At the optB88-vdW level, tetragonal HfRhAu$_{2}$ (space group P4/mmm) (remark: without LO-TO splitting) shows a highest optical phonon frequency at Γ of 175 cm⁻¹. At the r2SCAN+D3(BJ) level, ThNa2Br5Cl (space group Cm, #8) shows a calculated band gap E$_{g}$ of 4.5 eV. According to DFT-r2SCAN, orthorhombic BaAu$_{2}$SnTe$_{4}$ (space group I222) has an E$_{form}$ of -0.6 eV per atom. At the SCAN level, trigonal ordered PbGe$_{0.5}$Si$_{2.5}$ (space group P3m1) shows a density of states N(E) averaged over approximately E$_{F}$ ± 0.2 eV of 0.140 states/eV per atom. According to DFT-HSE06, tetragonal YBaCuFeO$_{5}$ (space group P4mm) (under uniaxial strain of +2% in the [001] direction) (remark: not the ground state) has a total magnetic moment per atom of 0.7 μ_B/atom. According to GW (G₀W₀@r2SCAN), trigonal InMnGaF$_{6}$ (space group P312) has a calculated band gap E$_{g}$ of 6.1 eV. At the DFT-HSE06 level, hexagonal NiZn$_{2}$Al$_{6}$ (space group P$\bar{6}$2m) shows a calculated band gap E$_{g}$ of 0.0 eV. At the DFT-PBEsol level, trigonal ScInAl$_{2}$O$_{6}$ (space group P$\bar{3}$m1) shows an effective mass of electrons of 0.43 m_e. At the DFT (LDA) level, Pd2Tl3 (space group P-3m1) shows a density of states N(E) averaged over approximately E$_{F}$ ± 0.2 eV of 0.278 states/eV per atom. According to DD-RSH-CAM, Ca2MgTeO6 (space group C2/m) has a calculated band gap E$_{g}$ of 6.8 eV. At the DFT-r2SCAN level, tetragonal YAg$_{2}$Si$_{2}$ (space group I4/mmm) shows an E$_{form}$ of -0.4 eV per atom. At the WC level, trigonal Ta$_{4}$CP$_{2}$N (space group P$\bar{3}$m1) shows a density of states N(E) averaged over approximately E$_{F}$ ± 0.2 eV of 0.447 states/eV per atom.